Simulation summary

C5H5ClIAs in P21/m, at 3 GPa by PBEsol+D3(BJ) => hole effective mass (harmonic mean over directions) 1.243 m₀
ZnCl2, sheet, +1.5% biaxial strain in its plane by PBEsol+U => EA 2.98 eV
NbTiMoS$_{6}$ in P3m1 by r2SCAN+rVV10 => ΔE$_{f}$ -1.25 eV/atom
C$_{10}$H$_{8}$Br$_{2}$Cl$_{2}$N$_{2}$Pt in P-1 by LDA => theoretical electronic band gap 1.87 eV